First-principles data

Compound, Space group, Functional, Result
Hf5O2N5, C2/m, DFT-r2SCAN, coherence length without defects in r2SCAN 2362 nm; London penetration depth without defects 77 nm; product of λ and the phonons' mean square energy in r2SCAN 783 meV²; logarithmic mean energy of the phonons that couple in r2SCAN 29.4 meV
ZrGe₃, Cmcm, DFT-r2SCAN, coherence length without defects in r2SCAN 1452 nm; London penetration depth without defects 58 nm; product of λ and the phonons' mean square energy in r2SCAN 145 meV²; logarithmic mean energy of the phonons that couple in r2SCAN 16.2 meV
Tm₆YS₈, Fm3̄m, DFT-r2SCAN, coherence length without defects in r2SCAN 2900 nm; London penetration depth without defects in r2SCAN 50 nm; product of λ and the phonons' mean square energy in r2SCAN 145 meV²; logarithmic mean energy of the phonons that couple in r2SCAN 14.1 meV
Er₂Ni₂Si₃, Cmcm, DFT-r2SCAN, coherence length without defects in r2SCAN 2345 nm; London penetration depth without defects in r2SCAN 99 nm; product of λ and the phonons' mean square energy in r2SCAN 228 meV²; logarithmic mean energy of the phonons that couple in r2SCAN 20.3 meV; depairing current density without defects 0.00 MA/cm²
ZrTi5C3, C2/m, DFT-r2SCAN, coherence length without defects in r2SCAN 1008 nm; London penetration depth without defects in r2SCAN 75 nm; product of λ and the phonons' mean square energy in r2SCAN 532 meV²; logarithmic mean energy of the phonons that couple in r2SCAN 29.5 meV; thermodynamic critical field at 0 K 3 mT
Ti₅NbC₆, C2/m, DFT-r2SCAN, coherence length without defects in r2SCAN 5130 nm; London penetration depth without defects in r2SCAN 49 nm; product of λ and the phonons' mean square energy in r2SCAN 1019 meV²; logarithmic mean energy of the phonons that couple 45.3 meV